DFT results

DFT-r2SCAN predicts that a (010)-oriented orthorhombic TiAl$_{9}$ surface in Cmmm, #65 has a surface energy of 1.06 J/m².
DFT-r2SCAN gives a (312)-oriented tetragonal HgBe$_{4}$Te$_{5}$ surface in I$\bar{4}$, #82 a surface energy of 0.35 J/m².
r2SCAN+rVV10 gives a (10$\bar{1}$3)-oriented trigonal Cu$_{2}$Mg$_{2}$CdTe$_{4}$ surface in P$\bar{3}$m1, #164 a surface energy of 0.43 J/m².
DFT-PBEsol gives a (10$\bar{1}$1)-oriented trigonal MgSi$_{9}$C$_{9}$ surface in P3m1, #156 (remark: may be polar) a surface energy of 3.43 J/m².
DFT-r2SCAN gives a (10$\bar{1}$3)-oriented trigonal Si$_{11}$As$_{4}$ surface in P$\bar{3}$m1, #164 a surface energy of 1.20 J/m².
r2SCAN+U gives a (010)-oriented monoclinic Bi$_{2}$MnTiO$_{6}$ surface in Pm, #6 a surface energy of 0.96 J/m².
DFT-r2SCAN predicts that a (131)-oriented orthorhombic Ta$_{2}$W$_{2}$B surface in Cmcm, #63 has a surface energy of 3.46 J/m².
r2SCAN+U gives a (42$\bar{1}$)-oriented monoclinic Lu$_{7}$BiMo$_{4}$O$_{24}$ surface in C2, #5 a surface energy of 0.86 J/m².
r2SCAN+rVV10 gives the (010) surface of (NO)(B2F7) in P21 a surface energy of 0.20 J/m².
DFT-r2SCAN gives a (112)-oriented orthorhombic NiIrSi surface in Pnma, #62 (nonmagnetic calculation) a surface energy of 2.07 J/m².
DFT-r2SCAN predicts that a (111)-oriented orthorhombic ReMnB$_{4}$ surface in Pmmn, #59 has a surface energy of 3.16 J/m².
DFT-r2SCAN predicts that the (001) surface of MgMnGe in P4/nmm has a surface energy of 0.82 J/m².